Simulation summary

K4Ru(NO2)6 (space group R-3) / DFT (r2SCAN) / K 3p PDOS per atom integrated over occupied states: 6.0 / normalized first moment of the occupied K 3p projected density of states about the VBM: -12.04 eV / Ru 4d PDOS per atom integrated over occupied states: 6.8 / normalized first moment of the occupied Ru 4d projected density of states about the VBM: -1.15 eV / N 2p PDOS per atom integrated over occupied states: 2.5 / normalized first moment of the occupied N 2p projected density of states about the VBM: -7.05 eV
copper tantalum niobium sulfide Cu15Ta3Nb2S20 (space group P-42m) / hybrid DFT (HSE06) / calculated E_gap with SO coupling: 2.66 eV
indium chromium tin fluoride InCrSnF6 (space group P3m1) / r2SCAN+U+rVV10 / dE_g/dP: -184 meV/GPa / calculated hydrostatic deformation potential of the gap (dE_g/dlnV): 3.50 eV / calculated volume deformation potential of the minimum direct band gap: 3.50 eV / logarithmic derivative of the magnetic moment with respect to volume: -0.01 / bulk modulus −V(∂P/∂V): 19.0 GPa
gold tin selenide AuSn2Se4 (space group Cc) / r2SCAN+rVV10 / real part of the dielectric constant at a wavelength of 633 nm: 7.5 / ε2 at 633 nm: 7.1